Task: estimate the r²SCAN+rVV10 on rescaled r²SCAN geometries result for I at a vacancy trap site in Pt (Fm-3m) (exposed to I2 gas at 1 bar, equilibrium vacancy population, compound formation suppressed) (remark: not checked against measurements; run without spin, though r2SCAN would give the crystal moments).
Answer: log10 of the equilibrium concentration of dissolved I in atoms per host atom at 100 °C -36.0, log10 of the equilibrium concentration of dissolved I in atoms per host atom at 400 °C -21.6 and log10 of the equilibrium concentration of dissolved I in atoms per host atom at 800 °C -14.9

Q: What does PBEsol on rescaled r²SCAN geometries give for the I interstitial (I_i) in W (Pm-3n) (at 1 bar I2, assuming no compound formation) (remark: not checked against measurements; the small cell strains the interstitial, raising its energy)?
A: The log10 of the equilibrium concentration of dissolved I in atoms per host atom at 100 °C is -155.5, the log10 of the equilibrium concentration of dissolved I in atoms per host atom at 400 °C is -88.4 and the log10 of the equilibrium concentration of dissolved I in atoms per host atom at 800 °C is -57.2.